Task: estimate the r²SCAN result for monoclinic Sn2C3Si3 (space group #8).
Answer: minimum first-shell distance around C 1.541 angstrom and d_max from C to its first coordination shell 2.246 angstrom

Task: estimate the r²SCAN result for monoclinic Si4C (space group #8).
Answer: minimum first-shell distance around C 1.884 angstrom and d_max from C to its first coordination shell 2.113 angstrom

Task: estimate the PBEsol result for monoclinic Si2CGe (space group #6).
Answer: minimum first-shell distance around C 1.895 angstrom and d_max from C to its first coordination shell 2.000 angstrom

Task: estimate the PBE result for monoclinic Ta2NbMoC4 (space group #8).
Answer: minimum first-shell distance around C 2.190 angstrom and d_max from C to its first coordination shell 2.311 angstrom

Task: estimate the r²SCAN result for monoclinic ZrVC2 (space group #12) (+1.6% [100] uniaxial strain) (remark: doubtful).
Answer: minimum first-shell distance around C 2.155 angstrom

Q: What does PBEsol give for monoclinic Nb3VC2N2 (space group #8)?
A: The minimum first-shell distance around C is 2.126 angstrom and the d_max from C to its first coordination shell is 2.307 angstrom.

Task: estimate the r²SCAN result for GeC5Si2 (space group Cm).
Answer: minimum first-shell distance around C 1.577 angstrom and d_max from C to its first coordination shell 2.013 angstrom

Task: estimate the PBEsol result for monoclinic TiMoCN (space group #8).
Answer: minimum first-shell distance around C 1.986 angstrom and d_max from C to its first coordination shell 2.152 angstrom

Task: estimate the PBEsol result for monoclinic HfZr2WC4 (space group #8).
Answer: minimum first-shell distance around C 2.208 angstrom and d_max from C to its first coordination shell 2.339 angstrom

Q: What does PBEsol give for SiCO4 (space group P2)?
A: The minimum first-shell distance around C is 1.357 angstrom and the d_max from C to its first coordination shell is 1.428 angstrom.